We ran PET-OMat-S (machine-learned potential) on Si3Ge2Sn (P3m1) and found that its bulk modulus K is 63 GPa.